Simulation summary

- Sr3CdS4 in Pm-3m: r2SCAN+D4+SOC formation energy per atom -2.03 eV per atom
- ordered Ba0.5Sr0.5AgGa in P-3m1: r2SCAN+SOC formation energy per atom -0.35 eV per atom
- GaB5P6 in P31m: PBEsol+D3 formation energy per atom -0.34 eV per atom
- CdBe3S3Se in Pmm2: r²SCAN formation energy per atom -1.00 eV per atom